formula, case, theory, remark, segregation energy relative to a substitutional site in bulk Ru (negative = favorable segregation) [eV]
In atom at the [11̄00]-axis symmetric tilt grain boundary on the (112̄2) plane of hcp Ru, "segregation site: most open Ru, boundary area per solute atom = 0.95 nm²", r²SCAN, this method missed its lab check, -0.59